DFT results

With r2SCAN meta-GGA, we obtain for double perovskite Sr<sub>2</sub>DyRuO<sub>6</sub> a mean atomic volume of 13.7 A^3/atom. With r2SCANh, we obtain for Bi3InSi6O18 in P3 a computed bandgap of 4.08 eV. Calculations on Sc<sub>7</sub>Pt<sub>2</sub>Te<sub>2</sub> in Imm2, #44 with r2SCAN+rVV10 (remark: the magnetic order is undecided) yield a maximum atomic magnetic moment μ<sub>max</sub> of 0.12 Bohr magnetons, a volume magnetization μ<sub>0M</sub> of 0.03 T and a Fermi-level spin polarization magnitude of 7 %. Calculations on LaSb<sub>3</sub>S<sub>6</sub> in P2<sub>1</sub>/m, #11 with r2SCAN meta-GGA yield a density ρ of 4.36 g cm⁻³, a ΔE vs. competing phases of -1 meV per atom and an E<sub>coh</sub> of 3.79 eV/atom. With r2SCANh, we obtain for Al7SbTe16O44 in P1 a mean atomic volume of 14.4 A^3/atom. Calculations on V<sub>3</sub>SeCl<sub>7</sub> in P6<sub>3</sub>mc, #186 with r2SCAN meta-GGA yield a heat of formation of -1.52 eV/atom. Calculations on Ga<sub>4</sub>Sb<sub>2</sub>O<sub>9</sub> in Pbam, #55 with HSE06 hybrid DFT yield a computed bandgap of 4.05 eV. With the study of adsorption in HSE06+D4 (starting from r2SCAN's structures), we obtain for the (0001) surface of Pt3Be2 in P-3m1 an adsorption energy of hydrogen from HSE06 with the D4 dispersion correction of -0.56 eV, a CO adsorption energy (HSE06+D4) of -1.68 eV and a difference in adsorption energies (H minus CO) at the HSE06-D4 level of 1.12 eV. Calculations on Zr<sub>5</sub>Co<sub>4</sub>Ni in P4/mmm, #123 (double counting: fixed, kelvin: 600) with r2SCAN+DMFT at 600 K with a fixed double counting, paramagnetic yield a computed paramagnetic-phase band gap from dynamical mean-field theory of 0.0 eV. With DFT (PBEsol), we obtain for Hf<sub>3</sub>Ir<sub>5</sub>B<sub>2</sub> in P4/mbm, #127 a B<sub>0</sub> of 275 GPa. Calculations on ZnFeSi<sub>2</sub>O<sub>6</sub> in C2/c, #15 with r2SCAN+U+rVV10 yield a G of 53 GPa and a Young's modulus (Y) of 136 GPa. Calculations on a dilute Se dopant in Ti<sub>3</sub>NbC<sub>2</sub> in R-3m, #166 with r2SCAN meta-GGA yield a solution energy of Se on the C site of -0.80 eV, a heat of solution of selenium on the carbon sublattice at the solubility limit of 2.03 eV and a misfit volume of substitutional selenium on the carbon sublattice of 10.4 Å3. Calculations on GaGeS in P-3m1, #164 with r2SCAN+rVV10 yield a density ρ of 4.37 g cm⁻³, a ΔE vs. competing phases of 50 meV per atom and an E<sub>coh</sub> of 3.86 eV/atom. With r2SCAN meta-GGA, we obtain for HfTaB<sub>4</sub> in P6/mmm, #191 a G of 235 GPa and a Young's modulus (Y) of 553 GPa. Calculations on TmBiTe3 in R3m with r2SCAN+D4 yield a density ρ of 7.38 g cm⁻³ and a ΔE vs. competing phases of 25 meV per atom. With r2SCAN meta-GGA, we obtain for Lu<sub>2</sub>Ni<sub>21</sub>B<sub>6</sub> in Fm-3m, #225 a density ρ of 9.35 g cm⁻³, a ΔE vs. competing phases of -7 meV per atom, an E<sub>coh</sub> of 5.29 eV/atom and a density of states at the Fermi level of 0.51 per eV per atom.